Ca2Ga3Ge (P3m1); DFT (r2SCAN); atomic volume: 22.7 A^3/atom
WO2F (C2/c); r2SCAN+U, with PBEsol+U's ε∞; top of the phonon spectrum at Γ with the LO–TO correction applied: 934 1/cm; maximum refractive index n over all polarization directions: 2.64
Ag₂GaAlSe₄ (silver gallium aluminum selenide) (I4̄); DD-RSH-CAM with spin-orbit coupling; computed excess of the smallest direct bandgap over the fundamental bandgap at the DD-RSH-CAM level: 0.00 eV
LaTi₄Se₈ (lanthanum titanium selenide) (R3̄m); r2SCAN, Reuss's bound at 300 K; Reuss bulk modulus KR at 300 K (r2SCAN): 41.9 GPa
delta′-Ti2N (I41/amd), (001) surface; DFT (r2SCAN); WF: 3.59 eV
BiPtSe (bismuth platinum selenide) (P2₁3); DFT (r2SCAN); ρph(300 K) along the most conductive axis: 46.35 μΩ-cm
Cu₂CdSiSe₄ (Pmn2₁); HSE06+D3; computed min. direct gap: 1.75 eV; density: 5.59 g/cm³; energy above the convex hull of competing phases: -23 meV/atom
CsBrO4 (I41/amd); DFT (r2SCAN); magnetic moment: 0.00 μ_B/atom
Nb2Ge (I4/mcm); DFT (r2SCAN); ΔEf: -0.43 eV/atom
TbS (terbium sulfide) (Fm3̄m); DFT (r2SCAN); incompressibility: 104 GPa
sulvanite-type Cu₃VTe₄; QSGW; computed Eg: 0.90 eV
intermetallic NaLi₃Sr₂Cd₁₂(112̄3) surface (P6̄m2); DFT (r2SCAN); surface energy per unit area: 0.64 J/m²
rhodonite (MnSiO₃), (011̄)-oriented surface; r2SCAN+U; E_vac − E_VBM: 5.90 eV
intermetallic Nb₆Zn₇ (R3̄m); r2SCAN, from the optical spectrum; intraband plasma frequency: 2.40 eV
Mg₆MnS₈ (magnesium manganese sulfide) (Fm3̄m); DFT (r2SCAN); magnetic moment: 0.00 μ_B/atom
Cu₂PSe₃ (Imm2); r2SCAN, with independent particles; extinction coefficient κ of the film at a wavelength of 365 nm: 1.75; film RI at 365 nm: 2.99